Calculations on FeNiPt6 [P4/mmm] with r2SCAN yield a magnetisation of 0.62 T and a spin polarisation at Fermi level of -12 %.